gas-phase oxidative addition Pt(CH3)2(cod) + Cl2 → Pt(CH3)2(cod)Cl2, cod: 1,5-cyclooctadiene by ωB97M-V//ωB97X-D3(BJ) => ratio of the Eckart tunneling-corrected to the uncorrected rate constant for the highest TS at 100 °C 1, ratio of the Eckart tunneling-corrected to the uncorrected rate constant for the highest TS at 200 °C 1, ratio of the Eckart tunneling-corrected to the uncorrected rate constant for the highest TS at 300 °C 1, ratio of the Eckart tunneling-corrected to the uncorrected rate constant for the highest TS at 400 °C 1
gas-phase ligand exchange Cu(P(CH3)3)Cp + Al(CH3)3 → Cu(P(CH3)3)(CH3) + Al(CH3)2Cp by ωB97M-V//ωB97X-D3(BJ) => ratio of the Eckart tunneling-corrected to the uncorrected rate constant for the highest TS at 100 °C 1, ratio of the Eckart tunneling-corrected to the uncorrected rate constant for the highest TS at 200 °C 1, ratio of the Eckart tunneling-corrected to the uncorrected rate constant for the highest TS at 300 °C 1, ratio of the Eckart tunneling-corrected to the uncorrected rate constant for the highest TS at 400 °C 1
gas-phase silylation reaction Al(N(CH3)2)3 + Si2H6 → Al(N(CH3)2)2(SiH3) + SiH3N(CH3)2 by ωB97M-V//ωB97X-D3(BJ) => ratio of the Eckart tunneling-corrected to the uncorrected rate constant for the highest TS at 100 °C 1, ratio of the Eckart tunneling-corrected to the uncorrected rate constant for the highest TS at 200 °C 1, ratio of the Eckart tunneling-corrected to the uncorrected rate constant for the highest TS at 300 °C 1, ratio of the Eckart tunneling-corrected to the uncorrected rate constant for the highest TS at 400 °C 1
ligand redistribution SiH2I2(g) + AlI3(g) → SiHI3(g) + AlHI2(g) by ωB97M-V//ωB97X-D3(BJ) => ratio of the Eckart tunneling-corrected to the uncorrected rate constant for the highest TS at 100 °C 1, ratio of the Eckart tunneling-corrected to the uncorrected rate constant for the highest TS at 200 °C 1, ratio of the Eckart tunneling-corrected to the uncorrected rate constant for the highest TS at 300 °C 1, ratio of the Eckart tunneling-corrected to the uncorrected rate constant for the highest TS at 400 °C 1
gas-phase protolysis RuCp2 + HBr → RuCpBr + CpH by ωB97M-V//ωB97X-D3(BJ) => ratio of the Eckart tunneling-corrected to the uncorrected rate constant for the highest TS at 100 °C 1, ratio of the Eckart tunneling-corrected to the uncorrected rate constant for the highest TS at 200 °C 1, ratio of the Eckart tunneling-corrected to the uncorrected rate constant for the highest TS at 300 °C 1, ratio of the Eckart tunneling-corrected to the uncorrected rate constant for the highest TS at 400 °C 1
gas-phase ligand exchange via proton transfer InF3 + CH3C(O)OH → In(CH3C(O)O)F2 + HF by ωB97M-V//ωB97X-D3(BJ) => ratio of the Eckart tunneling-corrected to the uncorrected rate constant for the highest TS at 100 °C 1, ratio of the Eckart tunneling-corrected to the uncorrected rate constant for the highest TS at 200 °C 1, ratio of the Eckart tunneling-corrected to the uncorrected rate constant for the highest TS at 300 °C 1, ratio of the Eckart tunneling-corrected to the uncorrected rate constant for the highest TS at 400 °C 1
formation of Ta(CH3O)4(HCHO) and HF from Ta(CH3O)5 and a free F atom via gas-phase abstraction by ωB97M-V//ωB97X-D3(BJ) => ratio of the Eckart tunneling-corrected to the uncorrected rate constant for the highest TS at 100 °C 1, ratio of the Eckart tunneling-corrected to the uncorrected rate constant for the highest TS at 200 °C 1, ratio of the Eckart tunneling-corrected to the uncorrected rate constant for the highest TS at 300 °C 1, ratio of the Eckart tunneling-corrected to the uncorrected rate constant for the highest TS at 400 °C 1
gas-phase reaction Rh(C5H5)(C4H6) + HI → Rh(CH2CHCHCH2)I + C5H6 by ωB97M-V//ωB97X-D3(BJ) => ratio of the Eckart tunneling-corrected to the uncorrected rate constant for the highest TS at 100 °C 1, ratio of the Eckart tunneling-corrected to the uncorrected rate constant for the highest TS at 200 °C 1, ratio of the Eckart tunneling-corrected to the uncorrected rate constant for the highest TS at 300 °C 1, ratio of the Eckart tunneling-corrected to the uncorrected rate constant for the highest TS at 400 °C 1
gas-phase abstraction Ti(CH3CH(CH3)O)4 + H → Ti(CH3CH(CH2)O)(CH3CH(CH3)O)3 + H2 by ωB97M-V//ωB97X-D3(BJ) => ratio of the Eckart tunneling-corrected to the uncorrected rate constant for the highest TS at 100 °C 3.3, ratio of the Eckart tunneling-corrected to the uncorrected rate constant for the highest TS at 200 °C 2.1, ratio of the Eckart tunneling-corrected to the uncorrected rate constant for the highest TS at 300 °C 1.6, ratio of the Eckart tunneling-corrected to the uncorrected rate constant for the highest TS at 400 °C 1.4
gas-phase protolysis Cu(hfac)(vtms) + HI → Cu(vtms)I + Hhfac, Hhfac: hexafluoroacetylacetone (enol), hfac: hexafluoroacetylacetonate, vtms: vinyltrimethylsilane, SiC5H12 by ωB97M-V//ωB97X-D3(BJ) => ratio of the Eckart tunneling-corrected to the uncorrected rate constant for the highest TS at 100 °C 1.2, ratio of the Eckart tunneling-corrected to the uncorrected rate constant for the highest TS at 200 °C 1.1, ratio of the Eckart tunneling-corrected to the uncorrected rate constant for the highest TS at 300 °C 1.1, ratio of the Eckart tunneling-corrected to the uncorrected rate constant for the highest TS at 400 °C 1.1
ligand redistribution SiH2ClCH3(g) + BH3(g) → SiH3Cl(g) + BH2CH3(g) by ωB97M-V//ωB97X-D3(BJ) => ratio of the Eckart tunneling-corrected to the uncorrected rate constant for the highest TS at 100 °C 1, ratio of the Eckart tunneling-corrected to the uncorrected rate constant for the highest TS at 200 °C 1, ratio of the Eckart tunneling-corrected to the uncorrected rate constant for the highest TS at 300 °C 1, ratio of the Eckart tunneling-corrected to the uncorrected rate constant for the highest TS at 400 °C 1
gas-phase ligand exchange via proton transfer WBr5 + (CH3)3CNH2 → W((CH3)3CNH)Br4 + HBr by ωB97M-V//ωB97X-D3(BJ) => ratio of the Eckart tunneling-corrected to the uncorrected rate constant for the highest TS at 100 °C 1.2, ratio of the Eckart tunneling-corrected to the uncorrected rate constant for the highest TS at 200 °C 1.1, ratio of the Eckart tunneling-corrected to the uncorrected rate constant for the highest TS at 300 °C 1.1, ratio of the Eckart tunneling-corrected to the uncorrected rate constant for the highest TS at 400 °C 1.1
gas-phase reaction of Ta(N(CH3)2)5 with CH3 to form Ta(CH3NCH2)(N(CH3)2)4 and CH4 by ωB97M-V//ωB97X-D3(BJ) => ratio of the Eckart tunneling-corrected to the uncorrected rate constant for the highest TS at 100 °C 4.3, ratio of the Eckart tunneling-corrected to the uncorrected rate constant for the highest TS at 200 °C 2.4, ratio of the Eckart tunneling-corrected to the uncorrected rate constant for the highest TS at 300 °C 1.8, ratio of the Eckart tunneling-corrected to the uncorrected rate constant for the highest TS at 400 °C 1.5
gas-phase conversion of MoCl4 to Mo(SiCl3)Cl3 via silylation by Si2Cl6 with release of SiCl4 by ωB97M-V//ωB97X-D3(BJ) => ratio of the Eckart tunneling-corrected to the uncorrected rate constant for the highest TS at 100 °C 1, ratio of the Eckart tunneling-corrected to the uncorrected rate constant for the highest TS at 200 °C 1, ratio of the Eckart tunneling-corrected to the uncorrected rate constant for the highest TS at 300 °C 1, ratio of the Eckart tunneling-corrected to the uncorrected rate constant for the highest TS at 400 °C 1
the gas-phase protolysis RuF5 + CH3CH(CH3)OH → Ru(CH3CH(CH3)O)F4 + HF by ωB97M-V//ωB97X-D3(BJ) => ratio of the Eckart tunneling-corrected to the uncorrected rate constant for the highest TS at 100 °C 1, ratio of the Eckart tunneling-corrected to the uncorrected rate constant for the highest TS at 200 °C 1, ratio of the Eckart tunneling-corrected to the uncorrected rate constant for the highest TS at 300 °C 1, ratio of the Eckart tunneling-corrected to the uncorrected rate constant for the highest TS at 400 °C 1
gas-phase reaction CoCp2 + C6H5OH → Co(OC6H5)Cp + CpH, second reactant: a molecular model of a phenolic hydroxyl; surface modeled: an oxidised carbon mask, or a resist by ωB97M-V//ωB97X-D3(BJ) => Eckart κ for the highest-lying transition state (quartet path) at 100 °C 1, Eckart κ for the highest-lying transition state (quartet path) at 200 °C 1, Eckart κ for the highest-lying transition state (quartet path) at 300 °C 1, Eckart κ for the highest-lying transition state (quartet path) at 400 °C 1
the gas-phase protolysis Si(NH2)(OCH3)3 + NH3 → Si(NH2)2(OCH3)2 + CH3OH by ωB97M-V//ωB97X-D3(BJ) => ratio of the Eckart tunneling-corrected to the uncorrected rate constant for the highest TS at 100 °C 2.5, ratio of the Eckart tunneling-corrected to the uncorrected rate constant for the highest TS at 200 °C 1.7, ratio of the Eckart tunneling-corrected to the uncorrected rate constant for the highest TS at 300 °C 1.4, ratio of the Eckart tunneling-corrected to the uncorrected rate constant for the highest TS at 400 °C 1.3
gas-phase conversion of MoCl3F to MoCl2F2 via protonolysis by HF with release of HCl by ωB97M-V//ωB97X-D3(BJ) => ratio of the Eckart tunneling-corrected to the uncorrected rate constant for the highest TS at 100 °C 1, ratio of the Eckart tunneling-corrected to the uncorrected rate constant for the highest TS at 200 °C 1, ratio of the Eckart tunneling-corrected to the uncorrected rate constant for the highest TS at 300 °C 1, ratio of the Eckart tunneling-corrected to the uncorrected rate constant for the highest TS at 400 °C 1